DFT results

With SevenNet-l3i5 (machine-learned potential), we obtain for Ru<sub>2</sub>Ir<sub>9</sub>Co (P4/mmm, tetragonal) (+1% (100) biaxial strain) an E<sub>strain</sub> of 2.974 meV/atom and a ⟨σ<sub>∥</sub>⟩ (tension positive) of 3.242 GPa. Calculations on Zr<sub>3</sub>GeO<sub>8</sub> (I-42m, tetragonal) (under uniaxial strain of +1.6% in the [001] direction, other dimensions fixed) with rigid-ion Morse (force field) yield an E<sub>strain</sub> of 3.690 meV/atom and a uniaxial stress (+ tensile, − compressive) of 6.460 GPa. Calculations on Ga<sub>4</sub>SnSb<sub>2</sub>Te (Fmm2, orthorhombic) (+2.4% (001) biaxial strain) with MACE-MPA-0 (machine-learned potential) yield an E<sub>strain</sub> of 5.553 meV/atom and a ⟨σ<sub>∥</sub>⟩ (tension positive) of 1.202 GPa. Calculations on zinc blende gallium nitride (uniaxial strain ε = +0.8% along [110]) with Stillinger-Weber (force field) yield an E<sub>strain</sub> of 0.644 meV/atom and a uniaxial stress (+ tensile, − compressive) of 2.331 GPa. Calculations on CoPdNi2Si4 (Pm) (+1.5% biaxial strain in the (001) plane) with PET-MAD-S 1.6 (machine-learned potential) yield an E<sub>strain</sub> of 4.843 meV/atom and a ⟨σ<sub>∥</sub>⟩ (tension positive) of 3.896 GPa. With PET-OMAD-S (machine-learned potential), we obtain for Ga<sub>4</sub>BPAs<sub>4</sub> (Imm2, orthorhombic) (+1% (100) biaxial strain) an E<sub>strain</sub> of 1.989 meV/atom and a ⟨σ<sub>∥</sub>⟩ (tension positive) of 1.596 GPa. With DFT-r2SCAN, we obtain for Pd<sub>5</sub>Cu (Cmmm, orthorhombic) (biaxially strained by +1.5% in the (001) plane, cell otherwise fixed) (remark: doubtful: two programs disagree under PBEsol) an E<sub>strain</sub> of 7.310 meV/atom. With rVV10, we obtain for TiPtS<sub>2</sub>Se<sub>2</sub> (P-3m1, trigonal) (-1.5% (11-20) biaxial strain) an E<sub>strain</sub> of 2.752 meV/atom and a ⟨σ<sub>∥</sub>⟩ (tension positive) of -1.435 GPa. With PBE0, we obtain for Pb<sub>4</sub>Cd<sub>2</sub>Te<sub>5</sub>Se (C2/m, monoclinic) (-1% (001) biaxial strain) an E<sub>strain</sub> of 1.285 meV/atom and a ⟨σ<sub>∥</sub>⟩ (tension positive) of -0.656 GPa. With WC, we obtain for cubic inverse perovskite Ca<sub>3</sub>GeO (+3% (001) biaxial strain) an E<sub>strain</sub> of 15.30 meV/atom and a ⟨σ<sub>∥</sub>⟩ (tension positive) of 3.843 GPa. Calculations on CaYZn<sub>2</sub>Ga<sub>2</sub> (P-3m1, trigonal) (biaxially strained by +2% in the (0001) plane, cell otherwise fixed) with PET-MAD-S 1.6 (machine-learned potential) yield an E<sub>strain</sub> of 8.627 meV/atom and a ⟨σ<sub>∥</sub>⟩ (tension positive) of 3.160 GPa. With DFT-r2SCAN, we obtain for CaGe2O5 (P-1) (+2% biaxial strain in the (010) plane) an E<sub>strain</sub> of 7.527 meV/atom and a ⟨σ<sub>∥</sub>⟩ (tension positive) of 5.536 GPa. Calculations on Na<sub>2</sub>ZnBr<sub>4</sub> (Cmmm, orthorhombic) (+2% (001) biaxial strain) with PET-MAD-S 1.6 (machine-learned potential) yield an E<sub>strain</sub> of 2.294 meV/atom and a ⟨σ<sub>∥</sub>⟩ (tension positive) of 0.634 GPa. Calculations on LiNbO3-type ZnSnO3 (R3c) (+1.5% biaxial strain in the (11-20) plane, other dimensions held) with PET-OMat-S (machine-learned potential) yield an E<sub>strain</sub> of 5.812 meV/atom and a ⟨σ<sub>∥</sub>⟩ (tension positive) of 5.085 GPa. Calculations on AgCuF6 (P312) (+2.4% shear strain between [1-100] and [0001]) with DFT-r2SCAN yield an E<sub>strain</sub> of 0.961 meV/atom and a shearing stress (τ) of 1.086 GPa. With vdW-DF2, we obtain for GaIn<sub>4</sub>As<sub>2</sub>Sb<sub>3</sub> (I-4m2, tetragonal) (under uniaxial strain of +3% in the [100] direction, other dimensions fixed) an E<sub>strain</sub> of 4.995 meV/atom and a uniaxial stress (+ tensile, − compressive) of 1.541 GPa.